| formula | space group | case | functional | remark | total spin moment m_s of the cell [μ_B] | largest atomic spin magnetic moment [μ_B] |
|---|---|---|---|---|---|---|
| MnNi14As | P4/mmm, No. 123 | V_Ni[0] (site 3 of 5), simulation box of 32 atoms | HSE06 hybrid DFT | - | 27.87 | 3.928 |
| Tl2Cu2ZrS4 | C2/m | neutral S-on-Cu antisite, 27-atom cell | DFT (PBEsol) | doubtful | 0.378 | 0.034 |